According to r²SCAN+rVV10, the reaction GeCl4(g) → GeCl3* + Cl* (dissociative adsorption) at two top atoms that face each other across a trough (bare Si and bare Si) on otherwise H-covered Si(110) (1.25 nm² cell) has a ΔZPE‡ (transition state minus adsorbed state) of -0.02 eV, a zero-point energy correction to the transition-state energy relative to the separated reactants of -0.01 eV, a change in the pre-reaction adsorption energy on including ZPE of 0.01 eV and a zero-point vibrational contribution to the energy of reaction, with the separated reactants as the zero of energy and the product as the final state of 0.04 eV.
At the ωB97M-V/SMD//B3LYP-D4 level, the aqueous cleavage of the Si-Si bond of SiH2(NH2)-SiH3 (a cluster model of silicon-rich nitride) by F⁻ (3 further explicit waters, etchant at 1 mol/L, associative path) (remark: this method missed its lab check) shows a Gibbs free energy of the reactant complex relative to the separated reactants at 25 °C of 32.0 kJ/mol, a ΔG of TS1 for Si-F bond formation at 25 °C with respect to the separate reactants of 46.6 kJ/mol, a ΔG for forming the first intermediate, an adduct, from the separate reactants at 25 °C of 34.2 kJ/mol, a Gibbs free energy of the second transition state (H transfer) relative to the separated reactants at 25 °C of 50.7 kJ/mol, a Gibbs free energy of the second intermediate (adduct) relative to the separated reactants at 25 °C of 35.8 kJ/mol and a G_rel of the 3rd TS (Si-O bond-forming step, T = 25 °C, zero at separated reactants) of 66.8 kJ/mol.
At the PBEsol level, perovskite SrTiO₃:Ca,Zr (2 Ca_Sr + 2 Zr_Ti per 8 f.u.) (one quasi-random cell, stress-free) (remark: not checked against measurements; the perovskite cell's tilts and polarity may come from its cation order) shows a formation energy relative to 0.75 perovskite SrTiO₃ + 0.25 perovskite CaZrO₃ of 101.7 meV per formula unit.
At the r²SCAN+rVV10//rev-vdW-DF2 level, the formation of HCOO* and H* from HCOOH* on the Ru(0001) slab with Cp preadsorbed at a surface density of 1.9 nm⁻² (1.59 nm² cell) (remark: the same calculation in rev-vdW-DF2 missed its lab check on clean surfaces' barriers; the clean surface's cell may differ in width) shows a transition-state energy relative to that on the clean surface, both referenced to the gas phase of -0.09 eV.
According to optB88-vdW//rev-vdW-DF2, AlI₃* → AlI₂* + I* on Al₃Sc(111) (Al/Sc-terminated) with 2.5 nm⁻² of preadsorbed acetylacetonate (2.03 nm² cell, acac: acetylacetonate) (remark: the same calculation in rev-vdW-DF2 missed its lab check on clean surfaces' barriers; the layer rearranges into a higher form than its reference, and a lower one may exist; any barrier to entering the layer is left out) has an E_a,app (from the gas-phase reactant) of -1.62 eV.
According to r²SCAN+rVV10//rev-vdW-DF2, the reaction Rh(acac)(cod)* → Rh(acac)* + cod* on Rh(111) precovered with 0.6 acac per nm² (1.57 nm² cell, acac: acetylacetonate, cod: 1,5-cyclooctadiene) (remark: the same calculation in rev-vdW-DF2 missed its lab check on clean surfaces' barriers; the clean surface's value is doubtful; DFT didn't follow the whole path; the slab's lower magnetic state isn't used) has a transition-state energy relative to that on the clean surface, both referenced to the gas phase of 0.49 eV.
At the r²SCAN+rVV10 level, the etch step *TiCl3 + *Cl → TiCl4(g) (the Ti is an adatom, and takes Cl from the terrace) on Ti(0001) with its terrace covered by 0.8 Cl per nm² (1.19 nm² cell) (remark: not checked against measurements; r2SCAN+rVV10's magnetism here may be an artefact) shows an E_rxn to the isolated products of 5.58 eV, an energy change to the adsorbed product in its lowest-energy binding mode found of 0.33 eV and a negative of the adsorption energy of the gaseous product in its most stable adsorbed form found of 5.25 eV.
According to PBEsol ΔSCF on r²SCAN geometries, an O dopant on a N site next to a Si dopant on a B site in hexagonal BN (at the measured lattice, charge -2, atom: O with 2 B at 1.35 to 1.52 Å, part of the defect) (remark: such values missed their lab check) has an O 1s core-level shift with respect to O_N in the +1 charge state of -6.83 eV.